We ran r2SCAN on Cs₂PtSn₁₂ (space group Fm-3) and found that its net magnetization is 0.0 μB/atom. When IrOs₃Ta₂Zn₂ (space group P-4m2) is calculated with r2SCAN, with independent particles, the k_film(365 nm) is 3.57 and the Re(ñ) of the film at 365 nm is 4.52. When AlB₂CoO₆ (space group R-3) is calculated with r2SCAN+U, the net magnetization is 0.0 μB/atom. We ran r2SCAN on Be₁₃S₁₆Zn₄ (space group C2) and found that its average volume per atom is 16 Å^3/atom. When cyclodecasulfur (sulfur) (space group C2/c) is calculated with the Bethe-Salpeter equation for an X-ray absorption spectrum (on r2SCAN's bands), the X-ray absorption cross section at the first maximum of the sulfur K edge from the Bethe–Salpeter equation is 0.67 Mb. When VOF3 (space group I41/a) (temperature: 300) is calculated with r2SCAN, the highest principal lattice thermal conductivity (LTC) at 300 K from an r2SCAN phonon BTE calculation is 1.07 W/(m K), the direction-averaged phonon thermal conductivity of the isotopically pure crystal at 300 K from the Boltzmann transport equation with r2SCAN is 0.88 W/(m K), the four-phonon scattering fraction for heat-carrying modes at 300 K from the Boltzmann transport equation with r2SCAN is 22.0 %, the MFP below which phonons contribute 50% of κ_lat at 300 K (r²SCAN, BTE) is 8.2 nm, the κ_L along a at 300 K (BTE, r2SCAN) is 1.07 W/(m K) and the lattice thermal conductivity along the b axis at 300 K (BTE, r2SCAN) is 1.07 W/(m K). We ran r2SCAN on the (320) surface plane of Al₃Hf₂Ir (space group Ama2) and found that its E_surf is 2.1 J/m2. We ran r2SCAN on Mg₃Nb₆O₁₁ (space group P-3m1) and found that its volumetric mass density is 5.66 g/cm³, its E_compound − E_competing phases is -18 meV atom⁻¹ and its cohesive energy per atom is 6.43 eV atom⁻¹. When Al₂CaGa₂N₁₀Ti₅ (space group P3m1) is calculated with r2SCAN, the shear modulus G is 141 GPa and the Young's modulus E is 351 GPa. When ordered Hg₀.₅Cd₀.₅P₂ (space group Pc) is calculated with HSE06, the calculated smallest direct band-gap energy E_g,dir is 2.34 eV. We ran r2SCAN on KNaO₆TaW (space group R-3m) and found that its incompressibility is 219 GPa. We ran r2SCAN on MgPd4Al3 (space group I4/mmm) and found that its average volume per atom is 15 Å^3/atom.